First-principles data

CoAu2AgIn in P3m1, trigonal was studied in PET-OMat-S (machine-learned potential), where its G_VRH equals 15.56 GPa, its modulus of elasticity (Hill average) equals 44.13 GPa, its C11 equals 114.7 GPa, its C12 equals 93.60 GPa, its C13 equals 64.00 GPa and its C33 equals 135.7 GPa.
Within r2SCAN, the (110) surface of ScNiSn in F-43m (4.3 Å film) is found to have a ⟨dNN⟩ of 2.435 angstrom, a distance between the top and bottom atomic planes of the slab of 2.175 angstrom and a smallest interatomic separation of 2.362 angstrom.
Ga substituting for Zn (site 1 of 2) in MgBeZn2Te4 in P3m1 (1 in 8) was studied in r2SCAN, where its cell parameter a equals 4.305 angstrom, its length of lattice vector c equals 14.29 angstrom, its average distance from the impurity site to the 4 nearest atoms equals 2.756 angstrom and its lattice volume change on a per-atom basis equals 1.094 %.
Co substituting for Cu in CuSiO3 in P21/m (1 in 6) was studied in rev-vdW-DF2 (remark: not the ground state), where its calculated HOMO-LUMO gap equals 0.000 eV.